Within DFT (LDA), the F6GaLiTl2(11-20) surface (P-3m1, No. 164) (5.9 Å film) is found to have a valence band maximum below the vacuum level of 7.43 eV. A sheet of VSe2 (Cmce) (1 layer) was studied in rVV10, where its ⟨dNN⟩ equals 2.527 Å, its thickness d from the bottommost to the topmost atom equals 3.222 Å and its lattice parameter along the a axis equals 3.372 Å. Within LAK, Cu2NiPtSc2Sn2 (P-4m2, No. 115) (remark: doubtful: the cell and its end members may not have kept one structure) is found to have a ΔE_mix vs. F-43m ScPtCuSn and F-43m ScNiCuSn of 0.957 meV atom⁻¹. Within DFT-HSE06, Bi substituting for Nb (site 1 of 2) in HfTaNb4N6 (P-6m2) (25% Bi) is found to have a DOS within ~0.4 eV of EF of 0.222 states/eV per atom. the Cr3Pd7(0 1 0) surface (C2/m, No. 12) (7.7 Å film) was studied in DFT-r2SCAN (remark: not the ground state), where its surface energy equals 1.70 J/m^2. Within DFT-PBEsol, MnAg7AuCu2 (Cm) is found to have an average distance between Au and its 12 nearest neighbours of 2.830 Å and an average distance between Ag and its 12 nearest neighbours of 2.807 Å. Within OFR2, AsCaP2 (P-1, No. 2) is found to have a theoretical band gap of 0.49 eV. Within DFT-r2SCAN, Al4Ni2PtRu (P4/mmm, No. 123) is found to have a DOS within ~0.4 eV of EF of 0.368 states/eV per atom. Within DFT (LDA), the Al2BaTe4(1 0 0) surface (P4/nbm, No. 125) (16.9 Å film) is found to have a CBM depth below vacuum of 3.96 eV. Within DFT-r2SCAN, SrTiSn2O6 (P4mm) is found to have a V/N of 12.9 Å³/atom. Within DFT-r2SCAN, the neutral S vacancy in ordered SnS0.5Se1.5 (Pmn21, No. 31) (24-atom cell) is found to have a theoretical width of the largest electronic gap close to EF of 0.282 eV and a theoretical gap between the highest occupied and lowest unoccupied levels of 0.282 eV. Within TM, CuIr2Zn5 (I4/mmm, No. 139) (remark: doubtful) is found to have a DOS within ~0.4 eV of EF of 0.347 states/eV per atom. Within r2SCAN+rVV10, MoS3TaTe (P2/m, No. 10) is found to have a V/N of 20.4 Å³/atom. Within SCAN, MgAl2SeS3 (Cm) is found to have an electron effective mass of 0.38 m₀. Within DFT-r2SCAN, CGe4Si4Sn (P1, No. 1) is found to have a V/N of 19.7 Å³/atom. Within DFT-HSE06, ordered Ba2SrAl0.5Ga0.5O (I4/mmm, No. 139) is found to have a bulk modulus K of 35 GPa. Within HSE12s, Cu2La2O5 (Pbam, No. 55) is found to have a DOS within ~0.4 eV of EF of 0.192 states/eV per atom. A Mg dopant on a Ta site (site 2 of 2) in tantalum triselenide (TaSe3) (P21/m, No. 11) (1 in 8) was studied in MACE-MPA-0 (machine-learned potential) (remark: doubtful: it includes the strain energy of another functional's geometry), where its substitutional energy equals 1.04 eV. A neutral Ta-on-Mo antisite defect (next to 8 Mo) in Mo5Ta3 (P4/mmm, No. 123) (32-atom cell, Ta-rich) was studied in MACE-MPA-0 (machine-learned potential), where its formation energy equals -0.51 eV. CaMg5Sc4 (P4/mmm, No. 123) was studied in DFT-HSE06, where its DOS within ~0.4 eV of EF equals 0.746 states/eV per atom. A Ge dopant on an Al site in Al2WZn (I4/mmm, No. 139) (1 in 18) was studied in optPBE-vdW, where its DOS within ~0.4 eV of EF equals 0.180 states/eV per atom. La2PtSe (R-3m) was studied in DFT-r2SCAN, where its DOS within ~0.2 eV of EF equals 0.611 states/eV per atom. A neutral As-on-P antisite defect in ordered AlP0.5As0.5 (R-3m, No. 166) (32-atom cell) was studied in HSE12s, where its DOS within ~0.4 eV of EF equals 0.256 states/eV per atom. ordered Cs0.5Rb0.5NaSe (P4mm, No. 99) was studied in DD-r2SCANH, where its theoretical width of the largest electronic gap close to EF equals 3.990 eV and its theoretical gap between the highest occupied and lowest unoccupied levels equals 3.990 eV. A neutral Ba interstitial in AlBaGa (P3m1, No. 156) (54-atom cell, from the pure elements) was studied in MACE-MPA-0 (machine-learned potential), where its formation energy equals 2.05 eV. A neutral Hg vacancy (site 1 of 3) in CdHg3Te4 (R3m) (32-atom cell) was studied in DFT-r2SCAN, where its theoretical gap between the highest occupied and lowest unoccupied levels equals 0.000 eV. Within r2SCAN+D3(BJ), praseodymium oxyiodide (PrOI) (Cmme, No. 67) is found to have a theoretical width of the largest electronic gap close to EF of 1.098 eV and a theoretical gap between the highest occupied and lowest unoccupied levels of 1.098 eV. MoS3Se7Ta4 (R3m, No. 160) was studied in r2SCAN+D3(BJ), where its lattice parameter along the a axis equals 3.381 Å and its unit-cell parameter c equals 94.89 Å. the Bi2GaZr6(10-10) surface (P-62m, No. 189) (6.6 Å film) was studied in optPBE-vdW, where its workfunction equals 3.89 eV. Within DFT-PBEsol, CaLaPTe (R3m) is found to have an elastic tensor component C13 of 37.62 GPa, an elastic tensor component C33 of 83.01 GPa, an elastic tensor component C44 of 40.06 GPa, a Poisson's ratio (Hill) of 0.251, a longitudinal sound speed in the polycrystalline material of 4.500 km/s and a polycrystalline shear wave velocity of 2.594 km/s. Within N12, a neutral C interstitial in Nb4Rh (R-3m) (35-atom cell) is found to have a DOS within ~0.4 eV of EF of 0.938 states/eV per atom. Within DFT-r2SCAN, Pd3Ti5 (P4/mmm, No. 123) is found to have a DOS within ~0.4 eV of EF of 0.865 states/eV per atom.